DFT results

| Compound | Space group | Case | Theory | Remark | Result |
|---|---|---|---|---|---|
| CsRb3Pb4Br12 | Im-3m, #229 | - | r2SCAN | doubtful: the cell and its end members may not have kept one structure | energy of mixing from CsPbBr3 and RbPbBr3 in the Pm-3m structure -0.026 meV/atom |
| Ca5Si2Bi | Fmmm, #69 | - | OFR2 | - | density of states within about 0.4 eV of the Fermi level 0.311 states/eV per atom |
| Nb3Te4 | P63/m, #176 | Au atom occupying a Nb lattice site, 8.33% Au doping | r2SCAN | - | density of states within about 0.4 eV of the Fermi level 0.402 states/eV per atom |
| (010)-oriented gallium niobate surface | P2/c, #13 | 11.1 Å thick film | HSE06 | - | calculated smallest direct gap 4.364 eV |
| VFe2Pd2Pt4 | Cm, #8 | - | PBEsol | doubtful | formation energy -0.30 eV per atom |
| GaAlCl4 | P21/c | (001) surface, 14.1 Å film | vdW-DF3-opt2 | doubtful: it includes the strain energy of another functional's geometry | surface energy 0.15 J/m² |
| TiSnS4 | P2221 | neutral S-on-Sn antisite, 24-atom cell, from the pure elements | HSE06 | doubtful: it includes the strain energy of another functional's geometry | formation energy 2.10 eV |
| CaTlSCl | R3m | sheet, 2 layers | r²SCAN+rVV10 | doubtful | electron affinity 5.93 eV |